r²SCAN with HSE06 band edges gives interstitial As in ferroelectric LiTaO3 in R3c (remark: a lower state may be missing; such peaks were too low in GaN) an emission peak if radiative (hole capture at charge -1) of 2.49 eV.
r²SCAN with HSE06 band edges gives a tungsten substitutional on magnesium in magnesium aluminate spinel in Fd-3m (remark: such peaks were too low in GaN) an emission peak if radiative (hole capture at charge +1) of 2.82 eV.
r²SCAN with HSE06 band edges gives gold at an interstitial site in ordered Mg0.5Zn0.5O in Pmc21 (ordered alloy) (remark: a lower state may be missing; an unsure finite-size correction; such peaks were too low in GaN) an emission peak if radiative (electron capture at charge +2) of 2.53 eV.
r²SCAN with HSE06 band edges gives a scandium substitutional on aluminum in Al7BN8 in Cm (ordered compound, not a random alloy, Wyckoff site 4b, 4 × N at d_avg = 1.90 Å) (remark: such peaks were too low in GaN) an emission peak if radiative (hole capture at charge -1) of 3.34 eV.
r²SCAN with HSE06 band edges + a polaron self-interaction correction gives Sr on Al's site in InAl7N8 in Cm (an ordered alloy, on the 2a site with 4 N neighbours at a mean 1.91 Å) (remark: such peaks were too low in GaN; this method missed its lab check on levels) an emission peak if radiative (electron capture at charge 0) of 2.48 eV.
r²SCAN with HSE06 band edges gives ruthenium at an interstitial site in cubic dysprosium oxide (remark: a lower state may be missing; such peaks were too low in GaN) an emission peak if radiative (hole capture at charge +1) of 2.21 eV.
r²SCAN+rVV10 with HSE06 band edges gives a cobalt substitutional on antimony in rhombohedral antimony telluride (remark: an unsure finite-size correction; a charge may not be stable; such peaks were too low in GaN; this method missed its lab check on levels) an emission peak if radiative (electron capture at charge -1) of 0.17 eV.
r²SCAN+rVV10 with HSE06 band edges predicts that Ir on Ge's site in Ge4SeS3 in P-1 (an ordered alloy, on the 2i site with 2 S + 1 Se neighbours at a mean 2.48 Å) (remark: a charge may not be stable; such peaks were too low in GaN) has an emission peak if radiative (electron capture at charge 0) of 0.59 eV.